First-principles data

| formula | symmetry | system | functional | remark | result |
|---|---|---|---|---|---|
| Si(110)–SiO2 interface | - | Si atom (bonded to 3 Si at 2.36 to 2.49 Å; 2.1 Å from the defect's centre; 7.0 Å into the Si from the interface) at a Si vacancy (charge 0; 6.7 Å into the Si from the interface) in a stack | HSE06 ΔSCF | atoms' shifts narrowly missed their lab check; one small model of the interface; the frozen core made Si's shifts 12% too large in test molecules | Si 2p core-level shift relative to the same atom in the defect-free structure 0.09 eV |
| SiO2 on the polar faces of 4H-SiC | - | Si atom (bonded to 4 C at 1.89 Å; 3.6 Å from the defect's centre; 5.7 Å into the 4H-SiC from the interface at the Si face (0001) of 4H-SiC) at interstitial H (charge -1; 2.5 Å into the 4H-SiC from the interface at the Si face (0001) of 4H-SiC) in a stack | r2SCAN ΔSCF on HSE06 geometries | atoms' shifts narrowly missed their lab check; one small model of the interface; the frozen core made Si's shifts 12% too large in test molecules | Si 2p core-level shift relative to the same atom in the defect-free structure -0.46 eV |
| diamond cubic Si | Fd-3m | interstitial Al, charge +1, atom: Si with 4 Si at 2.36 to 2.42 Å and 1 Al at 2.48 Å, 2.5 Å from the defect | PBEsol ΔSCF on r2SCAN geometries | such values missed their lab check; one k-point can split like atoms by about 0.3 eV; the frozen core may make Si's shifts 10 to 20% too large | Si 2p core-level shift relative to the perfect crystal 0.63 eV |
| Si2N2O | Cmc21 | N-on-O antisite complexed with substitutional B on the Si site, charge +2, atom: Si with 3 N at 1.65 Å, 2.1 Å from the defect | PBEsol ΔSCF on r2SCAN geometries | such values missed their lab check; the ground state's spin is unsure; the frozen core may make Si's shifts 10 to 20% too large | Si 2p core-level shift relative to the perfect crystal 1.61 eV |